When a (11-20) slab of SrCdSnH₂ in P3m1 (slab thickness = 11.9 Å) is calculated with PBEsol, the ionization energy is 4.27 eV.
We ran PBE+D3(BJ) on a 2D slab of WSTe in R3m (2 monolayers) (remark: doubtful) and found that its ionization energy is 5.70 eV.
When Cr substituting for Mo in a sheet of WMoO4 (1 in 6) is calculated with AM05 (remark: doubtful), the ionization energy is 6.49 eV.
We ran PBE on a (010) slab of Ga₃PAs₂ in Imm2 (slab thickness = 6.0 Å) and found that its ionization energy is 5.18 eV.
When a (11-20) slab of Ba₂PCl in R-3m (slab thickness = 9.2 Å) is calculated with HSE06@PBE, the ionization energy is 3.43 eV.
We ran HSE06@PBE on a (001) slab of ordered Ge₀.₅Si₀.₅O₂ in P2₁/c (slab thickness = 9.4 Å) and found that its ionization energy is 8.54 eV.
When the (11-20) surface of GaAlSb2 in R3m (6.6 Å film) is calculated with revPBE, the ionization energy is 4.53 eV.
We ran LDA on a 2D slab of Bi₂Te₃ in R-3m (2 monolayers) and found that its ionization energy is 5.22 eV. Experimentally, Bi2Te3 (R-3m) has an ionisation energy of 5.3 eV (photoemission threshold).